Q: What does HSE06 give for Rb3CsN6I2 in P4 (remark: doubtful)?
A: The m_e* is 0.69 mₑ.